At the HSE06 level, the (001) surface of Fe-Co-Ni compound FeCo₄Ni₄ (I4/mmm) (6.9 Å thick film) (remark: doubtful: the run may have ended in a false, metastable or unconverged electronic or spin state) shows a net spin moment of 1.6 μ_B/atom.